Computed values

With rev-vdW-DF2, we obtain for loss of a C atom from CCC* to the Co/Si-terminated CoSi(100) surface, leaving C2* + C* a C-C distance in the transition state (breaking bond) of 2.12 Å, a magnitude of the transition state's imaginary frequency (rigid slab) of 398 cm-1, a net Bader charge on the adsorbate in the transition state of -2.99 e and a zero-point correction to the forward barrier of -0.06 eV.
With ωB97M-V/SMD//B3LYP-D4, we obtain for the aqueous cleavage of the In-O bond of In(OH)2(H2O)-OZn(OH)(H2O)2 (a cluster model of an oxide of In, Ga, Zn or Sn, such as IGZO or ITO) by OH⁻ (1 M etchant, +3 explicit H2O, hydrolytic cleavage) (remark: this method missed its lab check; the metal has fewer neighbors than in many solids, so may react far more easily than its film; the metal may hold too few waters; ωB97M-V's barriers on metals are below measured ones; forms with a further bridge, which can be much lower, were left out) a gas-phase electronic part of the Gibbs energy barrier at 25 °C of 62.1 kJ/mol, a continuum solvation part of the Gibbs energy barrier at 25 °C of -18.5 kJ/mol, a zero-point part of the Gibbs energy barrier at 25 °C of -3.0 kJ/mol, a thermal enthalpy part of the Gibbs energy barrier at 25 °C of 0.4 kJ/mol and an entropic (-TΔS) part of the Gibbs energy barrier at 25 °C of -2.4 kJ/mol.